Computed values

Q: What does LAK ΔSCF on r2SCAN geometries give for an O atom (of a hydroxyl; neighbours In at 2.13 Å (which has 6 O), In at 2.29 Å (6 O), In at 2.31 Å (5 O); H at 0.989 Å; 0.99 Å from the defect) at interstitial H (charge +1; as a hydroxyl; nearest metals In at 2.3 Å, In at 2.6 Å, In at 2.7 Å, In at 2.7 Å and Ga at 3.0 Å) in amorphous indium gallium oxide with an atomic In:Ga ratio of 2:1 (remark: a learned potential made the glass; without the cell's charged background, about 0.2 eV higher per unit of positive charge)?
A: The core-level O 1s binding-energy shift (relative to its element's mean in the defect-free film) is 1.27 eV.

Q: What does rev-vdW-DF2 give for BH2 adsorbed on Ir(211) precovered with 12.8 F per nm² (1.09 nm² cell) (remark: a bond is so stretched that an adsorbate may be little more than its pieces; the layer rearranges into a higher form than its reference, and a lower one may exist)?
A: The net Bader charge on the adsorbate is 0.46 e, the work function change on adsorption is -0.29 eV and the highest harmonic wavenumber of the adsorbate is 2596 cm-1.

Task: estimate the HSE06 ΔSCF result for an added Cl atom (bonded to 2 Zn at 2.28 to 2.51 Å with an angle of 106°; 3.7 Å into the amorphous InGaZnO4 from the interface) at an O vacancy with added 2 Cl (charge 0; 1.9 Å into the amorphous InGaZnO4 from the interface) in a stack of amorphous SiO2 on amorphous InGaZnO4 (model 2) (remark: atoms' shifts narrowly missed their lab check; one small model of the interface; includes a wider rearrangement of the stack).
Answer: core-level Cl 2p3/2 binding energy (from the valence band maximum of amorphous InGaZnO4, calibrated to one measured line) 195.99 eV

Q: What does HSE06-D3(BJ)//r2SCAN+rVV10 give for the reaction B(C2H5)2* → BH(C2H5)* + C2H4(g) (β-hydride elimination; the group's β H atom goes to the B atom that bore the alkyl) at the two atoms of one dimer (Ge-B(C2H5)2 and Ge-H) on otherwise H-covered Si(001)-2×1, with its top layer of Ge (computational cell spanning 2.36 nm^2) (remark: its k-points omit Γ, so the gap may be too wide)?
A: The computed gap of the thin slab with its surface states (before the step) is 2.45 eV, the highest occupied level of the slab (before the step, relative to vacuum) is -5.33 eV, the lowest unoccupied level of the slab (before the step, relative to vacuum) is -2.87 eV, the computed gap of the thin slab with its surface states (after the step, with any gaseous product gone) is 2.45 eV, the highest occupied level of the slab (after the step, with any gaseous product gone, relative to vacuum) is -5.41 eV and the lowest unoccupied level of the slab (after the step, with any gaseous product gone, relative to vacuum) is -2.96 eV.